crystal & case & method & calculated smallest direct gap [eV] \\
\hline
molybdenum disulphide & ultrathin sheet & WC & 1.683 \\